PBEsol gives Ga<sub>Ni</sub> in Al<sub>2</sub>NiPt (No. 31) (Ga doping level: 25%) a unit-cell edge length a of 4.138 Å, a b of 5.255 Å, a length of lattice vector c of 5.190 Å, a ⟨d⟩ from the doped site to its 11 NNs of 2.721 Å and a relative change in volume per atom of 3.664 %.